Computed values

Task: estimate the DFT (r2SCAN) result for monoclinic LiCuFeNbO₅ (C2, #5).
Answer: heat of formation -2.03 eV/atom

Task: estimate the DFT (r2SCAN) result for LaAl (Pm-3m).
Answer: heat of formation -0.38 eV/atom

Task: estimate the r2SCAN+rVV10 result for monoclinic MnFeSe₂I (P2, #3).
Answer: heat of formation -0.58 eV/atom

Task: estimate the hybrid DFT (HSE06) result for monoclinic NiScRhO₅ (P2₁/c, #14).
Answer: heat of formation -1.74 eV/atom

Task: estimate the r2SCAN+U result for tetragonal TiV₂O₆ (P4₂/mnm, #136).
Answer: heat of formation -2.73 eV/atom

Task: estimate the r2SCAN+U result for monoclinic Fe₂TiO₅ (C2, #5).
Answer: heat of formation -2.24 eV/atom
In the lab, Fe2TiO5 (pseudobrookite, Cmcm) shows a formation enthalpy of -1753.5 kJ/mol, or -2.2717 eV/atom (298 K).

Q: What does r2SCAN+rVV10 give for Ni2InSb3 (P21)?
A: The heat of formation is -0.09 eV/atom.

Task: estimate the DFT (r2SCAN) result for rhombohedral Ta₃NiH₄ (R3c, #161).
Answer: heat of formation -0.06 eV/atom

Q: What does DFT (r2SCAN) give for 6H-BaOsO₃?
A: The heat of formation is -1.94 eV/atom.

Q: What does r2SCAN+rVV10 give for Zr5P10O28F14 (C2/m)?
A: The heat of formation is -3.00 eV/atom.

Q: What does r2SCAN+D4 give for Hg3Sb2Se3 (R3m)?
A: The heat of formation is -0.16 eV/atom.

Q: What does r2SCAN+rVV10 give for hexagonal NbCoAs₂ (P6₃/mmc, #194)?
A: The heat of formation is -0.50 eV/atom.

Task: estimate the r2SCAN+U result for orthorhombic ZrV₂O₆ (Pbca, #61).
Answer: heat of formation -2.92 eV/atom

Task: estimate the r2SCAN+rVV10 result for monoclinic La₂SbO₅ (P2₁/c, #14) (spin polarisation off).
Answer: heat of formation -2.97 eV/atom

Q: What does r2SCAN+rVV10 give for orthorhombic Zn₃ZrS₅ (Pmc2₁, #26)?
A: The heat of formation is -1.22 eV/atom.

Task: estimate the r2SCAN+rVV10 result for monoclinic Sn₂(PO₄)F (P2₁/c, #14).
Answer: heat of formation -2.12 eV/atom

Task: estimate the DFT (r2SCAN) result for MoNiP (P4/nmm).
Answer: heat of formation -0.49 eV/atom

Task: estimate the r2SCAN+rVV10 result for orthorhombic SnSi₂O₅ (Pna2₁, #33).
Answer: heat of formation -2.60 eV/atom

Q: What does DFT (r2SCAN) give for Ti4B2N (P21/m)?
A: The heat of formation is -1.09 eV/atom.

Task: estimate the r2SCAN+U result for Lu2NiO5 (C2/m).
Answer: heat of formation -2.76 eV/atom

Q: What does DFT (r2SCAN) give for orthorhombic Si₂O₃Se (Ima2, #46)?
A: The heat of formation is -2.34 eV/atom.

Task: estimate the DFT (r2SCAN) result for monoclinic AlSi (P2/c, #13).
Answer: heat of formation 0.09 eV/atom

Task: estimate the r2SCAN+rVV10 result for orthorhombic InAlSe₂S (Cmc2₁, #36).
Answer: heat of formation -0.89 eV/atom

Task: estimate the DFT (r2SCAN) result for GaMoO4 (I41/a).
Answer: heat of formation -1.97 eV/atom